Simulation summary

Compound	Space group	Functional	Heat of formation [eV per atom]
Cu3Bi	Pmmn	PET-OMat-S (machine-learned potential)	0.1